At the SCAN level, ordered Ge0.5Si2.5N4 in Pm (biaxial ε∥ = -1.5%, (001) plane) shows a calculated Eg (direct) of 4.827 eV.

According to DFT-LDA, Hf2N2O in Cmc2_1 (remark: doubtful: it includes the strain energy of another functional's geometry) has an enthalpy of formation of -2.3 eV atom⁻¹.

According to DFT (PBE), an atomically thin sheet of LaTe3 (ε_biax = -1% in plane) has a work function Φ of 5.0 eV.

According to GFN1-xTB (tight binding), ordered Sn0.125Si0.875 in R3m (in the unit cell of GeSi7) has a D(E) averaged from about 0.2 eV below to about 0.2 eV above EF of 0.077 states/eV per atom.

According to PBE+rVV10L, AlB2-type YB2 has a D(E) averaged from about 0.2 eV below to about 0.2 eV above EF of 0.323 states/eV per atom and a Fermi velocity averaged over the Fermi surface of 6.088 10⁵ m/s.

At the DFT-LDA level, ordered Sr0.5Ca0.5F2 in Fd-3m shows a relative energy E_rel (reference: R-3m ordering) of 0.232 meV atom⁻¹.

At the rVV10 level, Mo2S2SeTe in P3m1 shows a min. optical phonon freq. at Γ (imag. as negative) of 24.86 cm⁻¹.

At the PET-OMat-S (machine-learned potential) level, cubic PbCsBr3 (biaxial ε∥ = -2%, (111) plane) shows a total energy per atom referenced to zero strain of 2.098 meV atom⁻¹ and a direction-averaged in-plane stress σip (positive for tension) of -0.380 GPa.

At the SCAN level, SnGeSi in P3m1 shows a D(E) averaged from about 0.2 eV below to about 0.2 eV above EF of 0.023 states/eV per atom.

According to MACE-MPA-0 (machine-learned potential), CuMg4O5 in I4/m has a bulk modulus B of 156 GPa.

At the AM05 level, Al2In2HgCdO8 in Pm (biaxial ε∥ = -0.8%, (001) plane) shows a total energy per atom referenced to zero strain of 1.091 meV atom⁻¹ and a direction-averaged in-plane stress σip (positive for tension) of -1.767 GPa.

According to PET-MAD-S 1.6 (machine-learned potential), Hg4PTe2Br in Pmm2 has a min. optical phonon freq. at Γ (imag. as negative) of 13.36 cm⁻¹.

At the DFT (PBEsol) level, an atomically thin sheet of Ti2Zr2Te3Se5 (remark: doubtful: it includes the strain energy of another functional's geometry) shows an enthalpy of formation of -1.0 eV atom⁻¹.

According to DFT (PBE), ordered AlP0.5As0.5 in Cm (biaxial ε∥ = -1.6%, (001) plane) has a maximum distance from P to its first-shell neighbors of 2.402 Å and a lattice strain perpendicular to the (001) planes of 0.837 %.

According to r2SCAN meta-GGA, Pt6Ge2Si in P-62m (+2% uniaxial strain along [1-100], other dimensions held) has a D(E) averaged from about 0.2 eV below to about 0.2 eV above EF of 0.195 states/eV per atom.

At the r2SCAN meta-GGA level, zinc-blende TaC (at a pressure of 3 GPa) (remark: doubtful: it includes the strain energy of another functional's geometry) shows a ΔH relative to the NaCl-type structure of 515.4 meV atom⁻¹.

According to PET-MAD-S 1.6 (machine-learned potential), SnP in F-43m has an enthalpy of formation of 0.3 eV atom⁻¹.

According to LDA+U, SnTi2Pb3O9 in Pm ((001) in-plane biaxial strain of +2.25%, no out-of-plane cell relaxation) (remark: doubtful) has an electron effective mass m* of 1.04 m₀.

According to HSEsol, Mn2Ba2OSe2F2 in I4/mmm (ferromagnetic (101) planes stacked antiferromagnetically) has a total magnetic moment per atom of 0.0 Bohr magnetons per atom.

According to MACE-MPA-0 (machine-learned potential), ordered In1.5Ga0.5S3 in R3 has a mean atomic volume of 22 Å³/atom.

According to GFN1-xTB (tight binding), Mo2SSe3 in P3m1 (+3% biaxial strain in the (0001) plane, other dimensions held) (remark: doubtful: it relaxed to a cell whose proportions differ from the given one's by over 8%) has a total energy per atom referenced to zero strain of 16.77 meV atom⁻¹ and a direction-averaged in-plane stress σip (positive for tension) of 4.390 GPa.

According to HSEsol, zinc-blende AlSb has a calculated Eg (direct) of 2.179 eV. Measurements on it find a smallest direct gap of 2.3 eV (300 K).

According to DFT (PBEsol), Nb3TiO8 in Immm has a D(E) averaged from about 0.4 eV below to about 0.4 eV above EF of 0.531 states/eV per atom.

At the r2SCAN meta-GGA level, an atomically thin sheet of CrOBr (ε_biax = -3% in plane) shows an E_vac − E_CBM of 4.5 eV.